First-principles data

We ran ωB97M-V//r2SCAN+rVV10 with a CCSD(T) cluster correction on the etch step (*O)(*Si)(*SiH)SiF + HF(g) → (*O)(*Si)SiF2 + *SiH2 (HF breaking the Si-Si dimer bond; O inserted in one of its back bonds) on Si(100)(2×1)-H, one H atop each dimer atom (1.18 nm² cell) (remark: not checked against measurements) and found that its adsorption energy before reaction (negative if bound) is -0.34 eV and its reaction energy from the separated reactants to the product is -1.95 eV.